DFT results

crystal  symmetry  case  functional  remark  result
ScTiNi2  P4/mmm  -  r2SCAN  -  cell volume per atom 14.6 Å^3/atom
LiNbO2  P63/mmc  Zn substituting for Li, 1 in 8  HSE06  -  calculated width of the largest electronic gap close to E_F 2.006 eV; calculated gap between the highest occupied and lowest unoccupied levels 0.000 eV
Co4PdNi3  C2/m  neutral Pd-site vacancy (V_Pd), 32-atom cell  r2SCAN  -  mean outward displacement of first-shell atoms from the defect site -0.061 Å; largest atomic shift in the host crystal 0.128 Å
MgSc3In  Cmcm  (110) surface, 9.1 Å film  LDA (VWN)  -  electronic DOS in a window of about ±0.2 eV centered on the Fermi energy 1.573 states/eV per atom
In5Ga3P8  P1  Sn at the In position (Sn_In) (site 1 of 5), 1 in 10  r2SCAN  doubtful  substitutional energy 1.55 eV
Ba2Rh3IrSn4  P-4m2  neutral Ir interstitial, 30-atom cell  r2SCAN+SOC  -  electronic DOS in a window of about ±0.4 eV centered on the Fermi energy 0.560 states/eV per atom
Mg4Zn3O7  I4/mmm  Ag substituting for Zn (site 2 of 2), 6.67% Ag  r2SCAN  -  net spin magnetic moment per cell 1 μ_B; maximum local spin moment 0.412 μ_B
La4In2O  I4/mmm  -  PBEsol  -  electronic DOS in a window of about ±0.2 eV centered on the Fermi energy 0.871 states/eV per atom; Hill-averaged shear modulus G_H 17.58 GPa; Young's modulus (Voigt–Reuss–Hill average) 47.82 GPa; second-order elastic constant C11 108.9 GPa; second-order elastic constant C12 38.44 GPa; second-order elastic constant C13 40.66 GPa